DFT results

Q: What does one-shot HSE06 on r2SCAN+rVV10 orbitals and geometries give for a freestanding HfO2 membrane with (111) faces and 5 cation layers, derived from the polar oIII polymorph (Pca2_1) (polar axis c, bare) (remark: this method missed its lab check; the k-mesh can miss a band edge)?
A: The IE from the bulk valence band edge (P⁺ face) is 7.04 eV and the ionisation energy from the bulk band edge (polarisation's negative face) is 9.27 eV.

Q: What does one-shot HSE06 on r2SCAN+rVV10 orbitals and geometries give for a free-standing (111) film of 3 cation layers cut from polar orthorhombic (Pca21) Hf0.5Zr0.5O2 (polar axis c, Hf and Zr in alternate planes, in-plane lattice relaxed, with areas as cut, bare) (remark: this method missed its lab check; the k-mesh can miss a band edge)?
A: The IE from the bulk valence band edge (P⁺ face) is 7.42 eV and the ionisation energy from the bulk band edge (polarisation's negative face) is 8.62 eV.

Q: What does one-shot HSE06 on r2SCAN+rVV10 orbitals and geometries give for an M-phase (P21/c) ZrO2 (-111) film with 5 layers of metal ions and vacuum on both sides (with 3 HCl taken up on each face per 44 Å² cell) (remark: not checked against measurements; sensitive to the arrangement of H; the k-mesh can miss a band edge)?
A: The average ionization potential of the two surfaces is 8.78 eV, the mean electron affinity of the two faces is 4.14 eV and the calculated band gap (counting any surface states) is 4.64 eV.